First-principles data

compound	symmetry	case	method	remark	result
VCo	Pm-3m	+1.5% uniaxial strain along [111]	r²SCAN	-	electronic density of states near the Fermi level (within about 0.2 eV) 0.517 states/eV per atom; Fermi velocity averaged over the Fermi surface 3.069 10⁵ m/s; spin polarization near the Fermi level 68.99 %; maximum site-projected spin moment 1.556 μ_B; atomic orbital magnetic moment (most magnetic element) 0.041 μ_B; elastic strain energy 2.428 meV per atom
SrPd2In	Pmmn, no. 59	-	GGA-PBEsol	-	electronic density of states near the Fermi level (within about 0.2 eV) 0.363 states/eV per atom; energy difference ΔE with respect to the P63/mmc phase 2.93 meV per atom
TaMo2W3Al2	C2, no. 5	-	revTPSS	-	electronic density of states near the Fermi level (within about 0.2 eV) 0.307 states/eV per atom
MnCu3	Pm-3m, no. 221	-	r²SCAN	not the ground state	electronic density of states near the Fermi level (within about 0.2 eV) 0.449 states/eV per atom; Fermi velocity averaged over the Fermi surface 6.348 10⁵ m/s; spin polarization near the Fermi level -30.58 %; Voigt–Reuss–Hill shear modulus 45.79 GPa; VRH Young's modulus 123.0 GPa; elastic stiffness coefficient c11 157.3 GPa